{"compound": "Sb in Si(001) under H at Δμ = −0.47 eV", "method": "VASP (PBE)", "surface energy [J/m²]": 0.742, "clearing potential [eV]": -0.947, "mean surface stress [N/m]": 0.485, "distance to a phase boundary [eV]": 0.35, "segregation energy [eV]": -1.50}
{"compound": "Ge in Si(001) at −2.3% strain under Sb at Δμ = −0.25 eV", "method": "r²SCAN", "surface energy [J/m²]": 0.600, "clearing potential [eV]": -1.01, "distance to a phase boundary [eV]": 0.76, "segregation energy [eV]": -0.0448}
{"compound": "boron in the (001) face of germanium with the bromine chemical potential set to Δμ = −0.05 eV", "method": "r²SCAN", "surface energy [J/m²]": 0.273, "clearing potential [eV]": -0.854, "distance to a phase boundary [eV]": 0.76, "segregation energy [eV]": 0.314}